First-principles data

With r2SCAN+rVV10, we obtain for CsNiBr$_{3}$ (Pm$\bar{3}$m) a density of 5.20 g/cm³, an energy above competing phases of 77 meV/atom and a cohesive energy of 3.23 eV/atom.
With r2SCAN+rVV10, we obtain for Tl$_{5}$ScO$_{4}$ (C2/c) a shear modulus of 12 GPa and a Young's modulus of 31 GPa.